DFT results

ωB97M-V//ωB97X-D3(BJ) gives the product complex of the gas-phase abstraction Rh(EtCp)(CO)2 + O → Rh(cyclo[C(CH2CH2)CHCHCHCH])(CO)2 + OH (triplet electronic state) (remark: not checked against measurements) an enthalpy at 298 K with respect to the infinitely separated reactants of -80.0 kJ/mol.

PW6B95-D3(BJ)//ωB97X-D3(BJ) gives the reactant complex of the gas-phase oxidative addition Rh(acac)(cod) + CH3OH → RhH(CH3O)(acac)(cod) (singlet; acac: acetylacetonate, cod: 1,5-cyclooctadiene) (remark: not checked against measurements) an enthalpy at 298 K with respect to the infinitely separated reactants of -26.1 kJ/mol.

ωB97M-V//ωB97X-D3(BJ) predicts that the product complex for the gas-phase abstraction reaction CrO2Cl2 + SiH3 → CrO2Cl + SiH3Cl (multiplicity: doublet) (remark: not checked against measurements) has an enthalpy at 298 K with respect to the infinitely separated reactants of -275.6 kJ/mol.

r2SCAN-D4//ωB97X-D3(BJ) predicts that the prereaction complex for the ligand exchange Ta(CH3)2I3(g) + Al(CH3)3(g) → Ta(CH3)3I2(g) + Al(CH3)2I(g) (singlet state) (remark: not checked against measurements) has an enthalpy at 298 K with respect to the infinitely separated reactants of -27.6 kJ/mol.

ωB97M-V//ωB97X-D3(BJ) gives an intermediate in the gas-phase oxidative addition of N2H4 to NiCl2 to give Ni(NH2)2Cl2 (triplet state, old and new bonds both present) (remark: not checked against measurements) an enthalpy at 298 K with respect to the infinitely separated reactants of -118.1 kJ/mol.

ωB97M-V//ωB97X-D3(BJ) gives the product complex of the gas-phase ligand exchange Rh(hfac)(CO)2 + SiH2Cl2 → RhH(CO)2 + SiHCl2OC(CF3)(CHC(CF3)(O)) (singlet; hfac: hexafluoroacetylacetonate) (remark: not checked against measurements) an enthalpy at 298 K with respect to the infinitely separated reactants of 0.6 kJ/mol.

r2SCAN-D4//ωB97X-D3(BJ) gives the reactant complex of the gas-phase reaction MoO2Br2 + Si(OH)3(Si(OH)3) → MoO2(Si(OH)3)Br + SiBr(OH)3 (singlet; second reactant: a molecular model of an oxygen vacancy, which is an Si-Si bond; surface modeled: silica) (remark: not checked against measurements) an enthalpy at 298 K with respect to the infinitely separated reactants of -62.2 kJ/mol.

PBE0-D3(BJ)//ωB97X-D3(BJ) gives an intermediate formed when VOCl3 undergoes gas-phase ligand exchange with Al(C2H5)3 to yield VO(C2H5)Cl2 and Al(C2H5)2Cl (S = 0, its only reacting bonds being the original V–Cl and the newly formed V–C) (remark: not checked against measurements) an enthalpy at 298 K with respect to the infinitely separated reactants of -52.0 kJ/mol.

PW6B95-D3(BJ)//ωB97X-D3(BJ) gives the product complex for the gas-phase ligand-exchange reaction Al(CH3)2Cl + SiF4 → Al(CH3)ClF + SiF3CH3 (singlet state) (remark: not checked against measurements) an enthalpy at 298 K with respect to the infinitely separated reactants of -110.7 kJ/mol.

PW6B95-D3(BJ)//ωB97X-D3(BJ) gives the product complex of the gas-phase abstraction Ir(Me-amd)(CO)2 + O → Ir(CH3NC(CH2)NCH3)(CO)2 + OH (triplet; Me-amd: N,N'-dimethylacetamidinate) (remark: not checked against measurements) an enthalpy at 298 K with respect to the infinitely separated reactants of -133.3 kJ/mol.

ωB97M-V//ωB97X-D3(BJ) predicts that the product-side complex in the gas-phase protolytic ligand exchange MoH2Cl2 + H2 → MoH3Cl + HCl (triplet electronic state) (remark: not checked against measurements) has an enthalpy at 298 K with respect to the infinitely separated reactants of 99.6 kJ/mol.

PW6B95-D3(BJ)//ωB97X-D3(BJ) gives the gas-phase adduct of Ti(NH2)3Cl with NH3 preceding protonolysis to Ti(NH2)4 and HCl (singlet state) (remark: not checked against measurements) an enthalpy at 298 K with respect to the infinitely separated reactants of -36.3 kJ/mol.

PW6B95-D3(BJ)//ωB97X-D3(BJ) predicts that the gas-phase adduct of SiF(OH)3 with H2O preceding protonolysis to Si(OH)4 and HF (singlet state) (remark: not checked against measurements) has an enthalpy at 298 K with respect to the infinitely separated reactants of -27.8 kJ/mol.

PW6B95-D3(BJ)//ωB97X-D3(BJ) gives the reactant complex of the gas-phase oxidative addition Cu(acac) + HCl → CuH(acac)Cl (singlet; acac: acetylacetonate) (remark: not checked against measurements) an enthalpy at 298 K with respect to the infinitely separated reactants of -52.2 kJ/mol.

PW6B95-D3(BJ)//ωB97X-D3(BJ) gives the prereaction complex for the ligand exchange BBr3(g) + Al(C2H5)3(g) → BBr2CH2CH3(g) + Al(C2H5)2Br(g) (singlet state) (remark: not checked against measurements) an enthalpy at 298 K with respect to the infinitely separated reactants of -27.3 kJ/mol.

PBE0-D3(BJ)//ωB97X-D3(BJ) predicts that the prereaction complex for the ligand exchange RuF5(g) + GeH4(g) → RuHF4(g) + GeH3F(g) (spin-3/2 state) (remark: not checked against measurements) has an enthalpy at 298 K with respect to the infinitely separated reactants of -73.5 kJ/mol.

PW6B95-D3(BJ)//ωB97X-D3(BJ) gives an intermediate of the gas-phase oxidative addition Rh(MeCp) + SiHCl3 → RhH(SiCl3)(MeCp) (triplet state, old and new bonds both present) (remark: not checked against measurements) an enthalpy at 298 K with respect to the infinitely separated reactants of -136.2 kJ/mol.

PW6B95-D3(BJ)//ωB97X-D3(BJ) predicts that the reactant complex of the gas-phase oxidative addition NbHCp2 + Si2H6 → NbH(SiH3)2Cp2 (triplet) (remark: not checked against measurements) has an enthalpy at 298 K with respect to the infinitely separated reactants of -18.3 kJ/mol.

ωB97M-V//ωB97X-D3(BJ) gives the product complex of the gas-phase protolysis Sb(N(CH3)2)3 + HI → Sb(N(CH3)2)2I + HN(CH3)2 (singlet state) (remark: not checked against measurements) an enthalpy at 298 K with respect to the infinitely separated reactants of -127.3 kJ/mol.

PW6B95-D3(BJ)//ωB97X-D3(BJ) predicts that the SnCl2·CH3C(O)OH reactant complex preceding gas-phase protolysis to Sn(CH3C(O)O)Cl + HCl (singlet state) (remark: not checked against measurements) has an enthalpy at 298 K with respect to the infinitely separated reactants of -84.3 kJ/mol.

PBE0-D3(BJ)//ωB97X-D3(BJ) gives the reactant complex of the gas-phase abstraction Ru(C2H5)Cp(CO)2 + F → Ru(C2H4)Cp(CO)2 + HF (multiplicity: doublet) (remark: not checked against measurements) an enthalpy at 298 K with respect to the infinitely separated reactants of -154.6 kJ/mol.

ωB97M-V//ωB97X-D3(BJ) predicts that the complex formed by RuCl2(CO)3 and SiH3N(CH3)2 in the gas phase before they exchange ligands to produce Ru(N(CH3)2)Cl(CO)3 and SiH3Cl (singlet state) (remark: not checked against measurements) has an enthalpy at 298 K with respect to the infinitely separated reactants of -143.5 kJ/mol.

r2SCAN-D4//ωB97X-D3(BJ) gives the reactant-complex minimum on the gas-phase potential energy surface for the oxidative addition NiCl2 + CH3OH → NiH(CH3O)Cl2 (triplet electronic state) (remark: not checked against measurements) an enthalpy at 298 K with respect to the infinitely separated reactants of -89.9 kJ/mol.

r2SCAN-D4//ωB97X-D3(BJ) gives the reactant complex of the gas-phase ligand exchange Rh(CH2CHCH2)3 + Zn(C2H5)2 → Rh(CH2CHCH2)2(C2H5) + Zn(CH2CHCH2)(C2H5) (singlet) (remark: not checked against measurements) an enthalpy at 298 K with respect to the infinitely separated reactants of -14.7 kJ/mol.

r2SCAN-D4//ωB97X-D3(BJ) gives the gas-phase adduct of RhClF2 with HF preceding protonolysis to RhF3 and HCl (triplet electronic state) (remark: not checked against measurements) an enthalpy at 298 K with respect to the infinitely separated reactants of -58.1 kJ/mol.

ωB97M-V//ωB97X-D3(BJ) gives the reactant-complex minimum on the gas-phase potential energy surface for the oxidative addition NiCl2 + CH3CH2I → Ni(C2H5)Cl2I (triplet electronic state) (remark: not checked against measurements) an enthalpy at 298 K with respect to the infinitely separated reactants of -68.0 kJ/mol.

PBE0-D3(BJ)//ωB97X-D3(BJ) gives the reactant-complex minimum on the gas-phase potential energy surface for the silylation RhCl3 + Si2Cl6 → Rh(SiCl3)Cl2 + SiCl4 (singlet state) (remark: not checked against measurements; a ground state's spin is unsure) an enthalpy at 298 K with respect to the infinitely separated reactants of -70.6 kJ/mol.

PBE0-D3(BJ)//ωB97X-D3(BJ) predicts that the product complex of the gas-phase ligand exchange Mo(CH2CHCH2)Cp(CO)2 + SiH2Cl2 → MoHCp(CO)2 + SiHCl2CH2CHCH2 (singlet state) (remark: not checked against measurements) has an enthalpy at 298 K with respect to the infinitely separated reactants of -46.0 kJ/mol.

ωB97M-V//ωB97X-D3(BJ) predicts that the prereaction complex for the ligand exchange NbI5(g) + Al(C2H5)3(g) → Nb(C2H5)I4(g) + Al(C2H5)2I(g) (singlet state) (remark: not checked against measurements) has an enthalpy at 298 K with respect to the infinitely separated reactants of -39.5 kJ/mol.

PW6B95-D3(BJ)//ωB97X-D3(BJ) predicts that the pre-reaction complex of the gas-phase protolysis Ti(CH3)Cl3 + HN(CH3)2 → Ti(N(CH3)2)(CH3)Cl2 + HCl (singlet state) (remark: not checked against measurements) has an enthalpy at 298 K with respect to the infinitely separated reactants of -68.2 kJ/mol.

PW6B95-D3(BJ)//ωB97X-D3(BJ) predicts that the product complex for the gas-phase ligand-exchange reaction RuCl4 + Al(C2H5)3 → Ru(C2H5)Cl3 + Al(C2H5)2Cl (singlet state) (remark: not checked against measurements; a ground state's spin is unsure) has an enthalpy at 298 K with respect to the infinitely separated reactants of -262.9 kJ/mol.

r2SCAN-D4//ωB97X-D3(BJ) predicts that the precursor complex for the gas-phase MoOCl4 + SiHCl → MoO(SiHCl2)Cl3 insertion (singlet state) (remark: not checked against measurements) has an enthalpy at 298 K with respect to the infinitely separated reactants of -93.8 kJ/mol.